First-principles data

Formula	Case	Theory	Remark	Result
an As dangling bond (backed by two Ga) near the interface of Al2O3 on As-terminated GaAs(001)	0.7 Å into the GaAs from interface 1, the upper As-terminated (001) face of GaAs against Al2O3, total charge +1, reaction: As-H + H in a bond of the channel → bare As + H2	HSE06	one path at one site in one model; the bonds that change differ from those named; an end point may not be fully relaxed; more than one step, with one saddle converged; the path dips below its start; the reactants have a lower arrangement; not checked against measurements	Ea,fwd 0.66 eV
gas-phase reaction PH3 → PH2 + H	-	a collision-limit estimate on CCSD(T)//PBE0-D3(BJ) with Lindemann falloff	not checked against measurements	upper bound on the rate constant as log10(k/s⁻¹), 300 °C, 100 Pa N2 -19.9